Simulation summary

formula & symmetry & system & functional & remark & direction-averaged hole mass mh (harmonic mean) [m_0] \\
\hline
Cd3Hg3Be5ZnS12 & P31m & - & GLLB-SC & - & 0.541 \\
Ga2BP3 & Cc & - & DFT-PBE & - & 0.284 \\
AlTlH4 & P4/mmm, tetragonal & - & DFT-r2SCAN & - & 0.402 \\
Hf3GeO8 & Cmmm, orthorhombic & at 3 GPa & DFT-PBEsol & doubtful & 0.860 \\
Nb2LiNaO6 & R3, rhombohedral & - & SCAN & - & 2.739 \\
WAs2O7 & P2_1/c, monoclinic & - & DFT-r2SCAN & - & 1.918 \\
GeSiO4 & P2_1, monoclinic & at 4 GPa & DFT (LDA) & doubtful & 3.000 \\
Mg3ZnO4 & Pm-3m & +1.5% shear strain between [001] and [110] & DFT-r2SCAN & doubtful & 0.945 \\